Simulation summary

At the r2SCAN meta-GGA level, the (201) surface of Cu2NiSi in P21/m (no spin) shows a surface energy per unit area of 1.4 J/m2.

At the r2SCAN meta-GGA level, the (20-1) face of monoclinic In16SnSe8S15 in Cm, monoclinic (remark: perhaps lowered by a distortion) shows a surface energy per unit area of 0.3 J/m2.

According to r2SCAN meta-GGA, the (01-12) face of trigonal K4Li3Tl2Ga3F18 in P-3m1, trigonal has a surface energy per unit area of 0.4 J/m2.

According to r2SCAN+rVV10, the (10-10) face of hexagonal NaSnP in P63mc, hexagonal has a surface energy per unit area of 0.7 J/m2.

According to r2SCAN+rVV10, the (001) face of orthorhombic K2Co3Ga13 in Pmma, orthorhombic (NM calculation) has a surface energy per unit area of 0.5 J/m2.

At the r2SCAN meta-GGA level, the (100) face of cubic SrTa2O6 (strontium metatantalate) in Fm-3m, cubic shows a surface energy per unit area of 1.2 J/m2.

According to r2SCAN meta-GGA, the (111) face of orthorhombic Pt4Ge in Cmmm, orthorhombic has a surface energy per unit area of 1.5 J/m2.

At the r2SCAN+rVV10 level, the (110) face of cubic MgRh3B in Pm-3m, cubic shows a surface energy per unit area of 2.3 J/m2.

At the r2SCAN meta-GGA level, the (11-20) surface of LuNi3Cu2 in R3m (no spin) shows a surface energy per unit area of 2.0 J/m2.

According to r2SCAN meta-GGA, the (102) face of tetragonal Cu2RhSiS4 in I-42m, tetragonal has a surface energy per unit area of 0.4 J/m2.

According to r2SCAN meta-GGA, the (110) face of chalcopyrite copper gallium disulfide has a surface energy per unit area of 0.5 J/m2.

At the r2SCAN+U level, the (10-14) face of rhombohedral CaFeMoSb2(PO4)6 in R3, rhombohedral shows a surface energy per unit area of 0.9 J/m2.

According to r2SCAN meta-GGA, the (001) face of orthorhombic KNaP2 in P212121, orthorhombic has a surface energy per unit area of 0.3 J/m2.

At the r2SCAN meta-GGA level, the (102) surface of YAgF4 in Pnma shows a surface energy per unit area of 0.6 J/m2.

At the r2SCAN+rVV10 level, the (21-30) surface of W(N3)6 in P-3 (remark: perhaps lowered by a distortion) shows a surface energy per unit area of 0.1 J/m2.

At the r2SCAN+rVV10 level, the (110) surface of LaCo2B2C in I4/mmm shows a surface energy per unit area of 1.5 J/m2.